Compound & Space group & Method & Theoretical smallest direct gap [eV] \\
\hline
AgInSTe & Cc & HSE12 & 1.452 \\